Computed values

- O vacancy with 2 added H atoms near the amorphous HfO₂/amorphous InGa₃Zn₂O₈ interface, 1.0 Å deep in a-HfO₂, measured from interface 1: HSE06 (remark: one site in one model; shallow levels aren't counted; the passivant doesn't stay bonded at the defect; includes a wider rearrangement of the stack) stable charge across the gap of amorphous InGa3Zn2O8 4 e